Calculated properties

| Compound | Symmetry | Case | Method | Remark | Result |
|---|---|---|---|---|---|
| cyclo[CH(SiH3)CHCHCHCH]* → cyclo[CH(SiH2)CHCHCHCH]* + H* on Ru/Si-terminated CsCl-type RuSi(110) | - | - | optB88-vdW//rev-vdW-DF2 | not checked against measurements | ΔE_rxn (species adsorbed separately) -0.05 eV |
| Cu | Fm-3m, #225 | Al_Cu + O_i defect complex, 108-site supercell, 3.24 Å apart, sharing 3 host neighbours, O beside 6 Cu | PBEsol on rescaled r²SCAN geometries | not checked against measurements | binding energy (positive for attraction) -0.054 eV |